{"formula": "tolovkite (IrSbS)", "sg": "P213", "case": "(211) surface plane", "xc": "r²SCAN+rVV10", "remark": "may be polar", "surface energy γ [J/m²]": 1.83}
{"formula": "CrFeRb4O8(102) surface", "sg": "P21/m", "xc": "r²SCAN", "surface energy γ [J/m²]": 0.29}
{"formula": "NbTlI3Br3(01-12) surface", "sg": "R3", "xc": "r²SCAN+rVV10", "remark": "may be polar", "surface energy γ [J/m²]": 0.18}
{"formula": "NaAsSe2(310) surface", "sg": "Cc", "xc": "r²SCAN+rVV10", "remark": "may be polar", "surface energy γ [J/m²]": 0.31}
{"formula": "Mg3H4O", "sg": "P3m1", "case": "(01-14) surface", "xc": "r²SCAN+rVV10", "surface energy γ [J/m²]": 0.58}
{"formula": "NiZr(BO3)2", "sg": "R-3", "case": "(01-12) surface", "xc": "r²SCAN+U", "surface energy γ [J/m²]": 0.98}
{"formula": "Al3Sc2La3O12(110) surface", "sg": "Ia-3d", "xc": "r²SCAN", "surface energy γ [J/m²]": 2.15}
{"formula": "GaInSe2(11-24) surface", "sg": "P-6m2", "xc": "r²SCAN+rVV10", "surface energy γ [J/m²]": 0.70}
{"formula": "Sc12C5S7(11-22) surface", "sg": "P-31m", "xc": "r²SCAN", "surface energy γ [J/m²]": 1.41}
{"formula": "AlB2-type hafnium diboride(0001) surface", "sg": "P6/mmm", "xc": "r²SCAN", "surface energy γ [J/m²]": 4.13}
{"formula": "Al2O3", "sg": "Cmc21", "case": "(110) surface", "xc": "r²SCAN", "surface energy γ [J/m²]": 1.19, "expt.": "Al2O3 (phase not stated): mean surface energy = 0.905 J/m² (face)"}
{"formula": "zinc iodide(110) surface", "sg": "Ibam", "xc": "r²SCAN+rVV10", "surface energy γ [J/m²]": 0.10}
{"formula": "MnMg6O8(210) surface", "sg": "Fm-3m", "xc": "r²SCAN", "surface energy γ [J/m²]": 1.86}
{"formula": "WV(211) surface", "sg": "Pm-3m", "xc": "r²SCAN", "surface energy γ [J/m²]": 3.43}
{"formula": "Rb2Zn2P2Cl", "sg": "I4/mmm", "case": "(001) surface", "xc": "GGA-PBEsol", "surface energy γ [J/m²]": 0.33}
{"formula": "OsTh4CSb2(10-12) surface", "sg": "P-3m1", "xc": "r²SCAN", "surface energy γ [J/m²]": 0.95}
{"formula": "KSr2P", "sg": "R-3m", "case": "(0001) surface", "xc": "r²SCAN", "surface energy γ [J/m²]": 0.20}
{"formula": "GeSiB7As7", "sg": "Pmm2", "case": "(100) surface", "xc": "r²SCAN", "surface energy γ [J/m²]": 1.44}
{"formula": "OsPt2", "sg": "P-3m1", "case": "(0001) surface", "xc": "r²SCAN+rVV10", "surface energy γ [J/m²]": 2.12}
{"formula": "BeZnS2(120) surface", "sg": "Pna21", "xc": "r²SCAN", "surface energy γ [J/m²]": 0.56}
{"formula": "PdBiLa4Se3(21-31) surface", "sg": "R3m", "xc": "r²SCAN+rVV10", "surface energy γ [J/m²]": 0.82}
{"formula": "Ga2Zn6Sb4Te5(011) surface", "sg": "P21", "xc": "r²SCAN+rVV10", "remark": "may be polar", "surface energy γ [J/m²]": 0.52}
{"formula": "GaInCs6Sb4(101) surface", "sg": "P21/m", "xc": "r²SCAN", "surface energy γ [J/m²]": 0.11}
{"formula": "ZrHfN2(10-12) surface", "sg": "P63/mmc", "xc": "r²SCAN", "surface energy γ [J/m²]": 2.16}
{"formula": "NaSr2SbO", "sg": "P4/mmm", "case": "(112) surface", "xc": "r²SCAN+rVV10", "surface energy γ [J/m²]": 0.89}
{"formula": "Pb3Sb4O9(02-21) surface", "sg": "R3", "xc": "r²SCAN", "surface energy γ [J/m²]": 0.33}
{"formula": "Mo4BiLu7O24(013) surface", "sg": "P2", "xc": "r²SCAN+U", "surface energy γ [J/m²]": 0.88}
{"formula": "pyrite-type nickel fluoride(211) surface", "xc": "r²SCAN", "surface energy γ [J/m²]": 0.95}
{"formula": "AlPtTa6(100) surface", "sg": "Pm-3", "xc": "r²SCAN", "surface energy γ [J/m²]": 2.65}
{"formula": "Ga2TlI3(21-2) surface", "sg": "P21/m", "xc": "r²SCAN+rVV10", "surface energy γ [J/m²]": 0.26}
{"formula": "Ga2Ni4MnHf(01-15) surface", "sg": "R-3m", "xc": "r²SCAN", "surface energy γ [J/m²]": 1.87}
{"formula": "AlPtNb6(211) surface", "sg": "Pm-3", "xc": "r²SCAN", "surface energy γ [J/m²]": 2.32}